First-principles data

| Formula | System | Theory | Remark | Result |
|---|---|---|---|---|
| a-SiCN:H with 39 at.% H (modeled as Si36N22C28H54) | reaction Si-CH3 + H2S → Si-SH + CH4 of one molecule with one Si-CH3 bond, at one 1.87 Å bond picked as typical, with the attacked Si bonded to 1 H and 3 C, and the leaving C to 3 H and 1 Si at angles of 105°, 113° and 114° to the bond, before the molecule comes | r2SCAN+rVV10 | the glass is a bond-switching model | attacked-Si Bader charge 2.74 e; partial charge (Bader) on the leaving C -0.72 e |
| a-SiC:H with 42 at.% H (modeled as Si40C44H60) | reaction Si-H + HF → Si-F + H2 of one molecule with one Si-H bond, at one 1.49 Å bond picked for a low transition state, with the attacked Si bonded to H at 1.49, C at 1.86, C at 1.90 and C at 1.92 Å, and the leaving H to 1 Si, in the product | r2SCAN+rVV10 | the glass is a bond-switching model | attacked-Si Bader charge 2.91 e; Bader effective charge of the F atom originating from the molecule -0.87 e |